Calculated properties

[HSEsol] MgYAu2 (P63/mmc), Mn substituting for Mg, 1 in 8: D(E) averaged from about 0.4 eV below to about 0.4 eV above EF = 0.446 states/eV per atom, spin polarization ratio near the Fermi energy = 0.20 %, total magnetic moment per cell = 4.219 μ_B, maximum local spin moment = 4.543 μ_B
[vdW-DF-cx] CaPdAlSi2 (I-4m2, tetragonal): D(E) averaged from about 0.4 eV below to about 0.4 eV above EF = 0.212 states/eV per atom
[PBEsol] Y4Zn3Sn (R-3m, rhombohedral), Cd incorporated on the Sn sublattice, dopant: Cd, 14.3%: D(E) averaged from about 0.4 eV below to about 0.4 eV above EF = 0.743 states/eV per atom
[HSE06] MgScSe2 (P-3m1, trigonal): D(E) averaged from about 0.4 eV below to about 0.4 eV above EF = 0.285 states/eV per atom
[v2-sregTM] Y3NiCu2Al3 (P31m, trigonal): D(E) averaged from about 0.4 eV below to about 0.4 eV above EF = 0.728 states/eV per atom
[r2SCAN] Co3NiCu4 (P3m1, trigonal), Mn incorporated on the Co sublattice (site 1 of 3), dopant: Mn, 16.7%: D(E) averaged from about 0.4 eV below to about 0.4 eV above EF = 0.678 states/eV per atom, spin polarization ratio near the Fermi energy = -55.15 %, total magnetic moment per cell = 14.13 μ_B, maximum local spin moment = 3.437 μ_B
[PBEsol] NbSi2C3 (Cm, monoclinic): D(E) averaged from about 0.4 eV below to about 0.4 eV above EF = 0.393 states/eV per atom
[r2SCAN] Ru2CoAl3 (I4/mmm, tetragonal): D(E) averaged from about 0.4 eV below to about 0.4 eV above EF = 0.635 states/eV per atom
[HSE06] BaCaTa2O6 (P4/mmm), neutral F interstitial, 30-atom cell: D(E) averaged from about 0.4 eV below to about 0.4 eV above EF = 0.188 states/eV per atom
[MS-B86bl] Au7Zn (Fm-3m, cubic), In incorporated on the Zn sublattice, 1/4 substitution: D(E) averaged from about 0.4 eV below to about 0.4 eV above EF = 0.315 states/eV per atom
[PBEsol] La2Cr2C3 (C2/m, monoclinic), Cu incorporated on the Cr sublattice, 1/8 substitution: D(E) averaged from about 0.4 eV below to about 0.4 eV above EF = 0.665 states/eV per atom
[PBEsol] Sn3Ge2Si3 (P3m1, trigonal), neutral interstitial Ge, 32-atom supercell: D(E) averaged from about 0.4 eV below to about 0.4 eV above EF = 0.293 states/eV per atom
[HSE06] Pt7Ag (Fm-3m, cubic), neutral Ag-on-Pt antisite (next to 12 Pt), 32-atom supercell: D(E) averaged from about 0.4 eV below to about 0.4 eV above EF = 0.849 states/eV per atom
[r2SCAN] antiperovskite tetracobalt nitride, Si incorporated on the Co sublattice (12-fold site), 1/28 substitution: D(E) averaged from about 0.4 eV below to about 0.4 eV above EF = 0.794 states/eV per atom, spin polarization ratio near the Fermi energy = -74.24 %, total magnetic moment per cell = 43.44 μ_B, maximum local spin moment = 2.100 μ_B
[LDA] Au4InSb (P2/c, monoclinic): D(E) averaged from about 0.4 eV below to about 0.4 eV above EF = 0.359 states/eV per atom
[r2SCAN] YMnRuC2 (I-4m2, tetragonal), neutral missing Mn atom, 25-atom supercell (remark: doubtful: it relaxed to a cell whose proportions differ from the given one's by over 8%): D(E) averaged from about 0.4 eV below to about 0.4 eV above EF = 0.477 states/eV per atom, spin polarization ratio near the Fermi energy = -8.86 %, total magnetic moment per cell = 4.408 μ_B, maximum local spin moment = 1.388 μ_B
[PBEsol] MnIn2SnO6 (R3, rhombohedral), neutral interstitial Mn, 40-atom supercell: D(E) averaged from about 0.4 eV below to about 0.4 eV above EF = 0.075 states/eV per atom, spin polarization ratio near the Fermi energy = -33.03 %, total magnetic moment per cell = 24.07 μ_B, maximum local spin moment = 4.146 μ_B
[HSE06] AuCuNi3Sn2 (P1): D(E) averaged from about 0.4 eV below to about 0.4 eV above EF = 0.427 states/eV per atom
[TM] CoRhPtAl4 (C2/m, monoclinic): D(E) averaged from about 0.4 eV below to about 0.4 eV above EF = 0.357 states/eV per atom
[vdW-DF2] GaSiTe4 (I-4, tetragonal): D(E) averaged from about 0.4 eV below to about 0.4 eV above EF = 0.631 states/eV per atom
[r2SCAN] Pd12Sn3Bi (P4/mmm, tetragonal), neutral Sn-on-Pd antisite (site 4 of 5), 32-atom supercell: D(E) averaged from about 0.4 eV below to about 0.4 eV above EF = 0.448 states/eV per atom
[PBEsol] BaMg5Au2 (Immm): D(E) averaged from about 0.4 eV below to about 0.4 eV above EF = 0.551 states/eV per atom
[r²SCAN+D3(BJ)] BaAuSn (Imm2, orthorhombic): D(E) averaged from about 0.4 eV below to about 0.4 eV above EF = 0.352 states/eV per atom
[GFN1-xTB (tight binding)] SnGe13 (P1, triclinic), Sb incorporated on the Ge sublattice (site 12 of 13), 1/26 substitution: D(E) averaged from about 0.4 eV below to about 0.4 eV above EF = 0.186 states/eV per atom
[AM05] ScMnAsO (P4/nmm, tetragonal): D(E) averaged from about 0.4 eV below to about 0.4 eV above EF = 0.382 states/eV per atom, spin polarization ratio near the Fermi energy = -23.08 %, maximum local spin moment = 1.653 μ_B
[rVV10] Nb2Sn4S6Se5Cl (P3m1, trigonal), dopants far apart (remark: doubtful: the average over energy may be far from the value at the Fermi level itself, and can even change the other way): D(E) averaged from about 0.4 eV below to about 0.4 eV above EF = 0.220 states/eV per atom
[HSE06] MnCoAl (P4/nmm, tetragonal) (remark: doubtful: the cell isn't fully relaxed): D(E) averaged from about 0.4 eV below to about 0.4 eV above EF = 0.332 states/eV per atom, spin polarization ratio near the Fermi energy = -21.85 %, maximum local spin moment = 3.621 μ_B
[HISS] HfTa5C6 (C2/m, monoclinic), Mn incorporated on the Ta sublattice (site 3 of 3), 1/15 substitution: D(E) averaged from about 0.4 eV below to about 0.4 eV above EF = 0.201 states/eV per atom, spin polarization ratio near the Fermi energy = 0.73 %, total magnetic moment per cell = 4.312 μ_B, maximum local spin moment = 4.162 μ_B
[SOGGA] Y2CuSe (R-3m, rhombohedral): D(E) averaged from about 0.4 eV below to about 0.4 eV above EF = 0.737 states/eV per atom
[PBEsol] MgTi2Ir2Co2Al (P-4m2, tetragonal): D(E) averaged from about 0.4 eV below to about 0.4 eV above EF = 0.441 states/eV per atom, spin polarization ratio near the Fermi energy = 41.26 %, maximum local spin moment = 0.585 μ_B
[HISS] W3B2 (P4/mbm, tetragonal), neutral missing W atom (4-fold site), 30-atom supercell: D(E) averaged from about 0.4 eV below to about 0.4 eV above EF = 0.302 states/eV per atom
[PBEsol] BaYB12 (P4/mmm, tetragonal), neutral missing B atom (site 1 of 3), 28-atom supercell: D(E) averaged from about 0.4 eV below to about 0.4 eV above EF = 0.182 states/eV per atom